Computed values

Formula; Symmetry; Theory; Energy above hull [meV/atom]; Cohesive energy [eV/atom]; Density [g/cm³]; Formation energy with spin-orbit coupling [eV/atom]; expt.
O3 Sn1 Sr1; #63; DFT-r2SCAN; 68; 5.13; 6.38; -2.409; O3 Sn1 Sr1 (orthorhombic, Pnma): density = 6.56 g/cm³ (powder, X-ray density)